Simulation summary

formula	space group	system	functional	remark	result
TiPd$_{12}$	Im-3, #204	-	RPBE	-	CO adsorption energy (RPBE) -1.59 eV
La$_{2}$AgPd$_{5}$S$_{8}$	Pmmm, #47	(001) face	RPBE	relaxed again to a volume 8% larger than its try's	CO adsorption energy (RPBE) -0.25 eV
In3GaBi4	P-43m	-	RPBE	relaxed again to a volume 13% larger than its try's	CO adsorption energy (RPBE) -0.02 eV; COOH adsorption energy (RPBE) -0.02 eV; ΔE_CO* − ΔE_COOH* calculated with RPBE -0.01 eV
Mg2ZrRh2	I4/mmm	(001) surface	RPBE	-	CO adsorption energy (RPBE) -0.47 eV